Simulation summary

- tantalum tungsten silicide (TaW2Si6) in Fmmm: PET-OMat-S (machine-learned potential) (remark: without LO-TO splitting) highest phonon wavenumber at q = 0 (without LO–TO splitting) 405 cm-1
- In4Ga2Se5S in Cm: PET-MAD-S 1.6+D3(BJ) (machine-learned potential) (remark: without LO-TO splitting) highest phonon wavenumber at q = 0 (without LO–TO splitting) 315 cm-1
- zirconium vanadium nitride (Zr2VN3) in P-3m1: PBEsol (remark: doubtful; without LO-TO splitting) highest phonon wavenumber at q = 0 (without LO–TO splitting) 563 cm-1
- platinum silicide (PtSi4) in P4/nbm: PBE (remark: without LO-TO splitting) highest phonon wavenumber at q = 0 (without LO–TO splitting) 347 cm-1
- SnSi2CGe2 in Imm2: PET-OMAD-S (machine-learned potential) (remark: without LO-TO splitting) highest phonon wavenumber at q = 0 (without LO–TO splitting) 533 cm-1
- ZrAsBr in P3m1: PBE+D3(BJ) (remark: without LO-TO splitting) highest phonon wavenumber at q = 0 (without LO–TO splitting) 261 cm-1
- Hg5S2Se2Te in Imm2: PET-OMat-S (machine-learned potential) (remark: without LO-TO splitting) highest phonon wavenumber at q = 0 (without LO–TO splitting) 225 cm-1
- AuZnGa intermetallic in P-62m: SevenNet-0 (machine-learned potential) (remark: without LO-TO splitting) highest phonon wavenumber at q = 0 (without LO–TO splitting) 157 cm-1
- tantalum vanadium carbide (Ta2VC3) in Immm: PBEsol (remark: without LO-TO splitting) highest phonon wavenumber at q = 0 (without LO–TO splitting) 708 cm-1
- Cr2Te3 (chromium(III) telluride) in R-3: PET-OMat-S (machine-learned potential) (remark: without LO-TO splitting) highest phonon wavenumber at q = 0 (without LO–TO splitting) 221 cm-1
- TiNbMo2 in Imm2: PET-OMAD-S (machine-learned potential) (remark: without LO-TO splitting) highest phonon wavenumber at q = 0 (without LO–TO splitting) 271 cm-1
- AgCuIn4 intermetallic in I422: PET-OMAD-S (machine-learned potential) (remark: without LO-TO splitting) highest phonon wavenumber at q = 0 (without LO–TO splitting) 180 cm-1
- Ge2BiSbTe5 in Cm: MACE-MPA-0 (machine-learned potential) (remark: without LO-TO splitting) highest phonon wavenumber at q = 0 (without LO–TO splitting) 156 cm-1
- In3PAs2 in Imm2: SevenNet-0 (machine-learned potential) (remark: without LO-TO splitting) highest phonon wavenumber at q = 0 (without LO–TO splitting) 287 cm-1
- scandium indium nitride (ScInN2) in P3m1: PET-MAD-S 1.6 (machine-learned potential) (remark: without LO-TO splitting) highest phonon wavenumber at q = 0 (without LO–TO splitting) 557 cm-1
- Cr3MnGaAl in P4mm: PBEsol (remark: without LO-TO splitting) highest phonon wavenumber at q = 0 (without LO–TO splitting) 408 cm-1